Hf₂S (dihafnium sulfide) (space group P6₃/mmc), vanadium-for-Hf substitution, 1 out of 16 by PET-OMat-S (machine-learned potential) → substitutional energy 1.25 eV
TiTa₄NbC₆ (space group Pmm2), Sn-for-Nb substitution, 1 out of 4 by GGA-PBEsol → substitutional energy 5.53 eV
Nb₃Zn (space group Pm-3n), Hg-for-Zn substitution, 1 out of 8 by PET-MAD-S 1.6 (machine-learned potential) → substitutional energy 0.54 eV
CaScZn₄ (space group F-43m), Lu-for-Sc substitution, 1 out of 4 by vdW-DF (remark: doubtful: it includes the strain energy of another functional's geometry) → substitutional energy -0.02 eV
Pb₆Sn₂Se₇Te (space group Pm), Sb-for-Se substitution (site 4 of 7), 1 out of 14 by GGA-PBEsol (remark: doubtful) → substitutional energy 1.45 eV
Nb₂Mo₂C₃ (space group C2/m), Sc-for-Nb substitution, 1 out of 8 by r2SCAN+SOC (remark: doubtful: it includes the strain energy of another functional's geometry) → substitutional energy -1.01 eV
zinc-blende aluminum antimonide, Re-for-Al substitution, 1 out of 16 by HSE06 (remark: doubtful: it includes the strain energy of another functional's geometry) → substitutional energy 3.94 eV
K₂NaIrH₆ (space group Fm-3m), Ti-for-Ir substitution, 1 out of 4 by LDA (remark: doubtful: it includes the strain energy of another functional's geometry) → substitutional energy 2.52 eV
Cu₂HgSiS₄ (space group Pmn2₁), Sn-for-Si substitution, 1 out of 4 by SevenNet-0 (machine-learned potential) → substitutional energy 0.86 eV
Ca₃NSb (space group P6₃/mmc), Si-for-Sb substitution, 1 out of 6 by LDA (remark: doubtful: it includes the strain energy of another functional's geometry) → substitutional energy 2.54 eV
Nb₅Si₃ (pentaniobium trisilicide) (space group Fmmm), Cr-for-Nb substitution (4-fold site), 1 out of 20 by MACE-MPA-0 (machine-learned potential) → substitutional energy 0.56 eV
TaMoS₃Se (space group P3m1), Bi-for-Se substitution (next to 3 Ta), 1 out of 6 by rVV10 → substitutional energy 1.76 eV
FePtPdNi₅ (space group P4/mmm), Mn-for-Ni substitution (next to 4 Fe and 8 Ni), 1 out of 20 by GGA-PBEsol → substitutional energy 0.13 eV
wurtzite-stannite copper zinc germanium sulfide (space group Pmn2₁), Ag-for-Cu substitution, 1 out of 8 by LDA (remark: doubtful: it includes the strain energy of another functional's geometry) → substitutional energy 0.68 eV
Sr₂OsO₆ (space group P-3), Y-for-Sr substitution, 1 out of 6 by GGA-PBEsol → substitutional energy -1.80 eV
Hf4RuRh3 (space group I4/mmm), Ta substituting for Hf, 1 in 16 by r2SCAN+SOC → substitutional energy 1.25 eV
MgTa2O6 (space group P42/mnm), Zr substituting for Ta, 1 in 8 by r2SCAN+D3(BJ)-ATM (remark: doubtful: it includes the strain energy of another functional's geometry) → substitutional energy 1.26 eV
orthorhombic lanthanum scandate (space group Pnma), S-for-O substitution (4-fold site), 1 out of 24 by GGA-PBEsol → substitutional energy 3.86 eV
Cd₃SnS₄ (space group P4/mmm), Sb-for-S substitution (next to 5 Cd and 1 Sn), 1 out of 16 by r2SCAN+SOC (remark: doubtful: it includes the strain energy of another functional's geometry) → substitutional energy 1.89 eV
Pt₂CuAl (space group Pmmm), Ag-for-Cu substitution, 1 out of 8 by HSE06 → substitutional energy 0.82 eV
ScCu₂InO₄ (space group C2/m), Ag-for-Cu substitution (site 2 of 3), 1 out of 8 by r2SCAN+rVV10 → substitutional energy 0.62 eV
YbOBr (ytterbium oxybromide) (space group P4/nmm), I-for-Br substitution, 1 out of 8 by HSE06+D3(BJ) (remark: doubtful: it includes the strain energy of another functional's geometry) → substitutional energy 0.46 eV
Hf₃Ta₂S₃Se₇ (space group P3m1), F-for-S substitution (site 2 of 3), 1 out of 9 by HSE06+D3(BJ) (remark: doubtful: it includes the strain energy of another functional's geometry) → substitutional energy -1.22 eV
CaYAuGe (space group F-43m), Al-for-Ge substitution, 1 out of 8 by GGA-PBEsol → substitutional energy 0.72 eV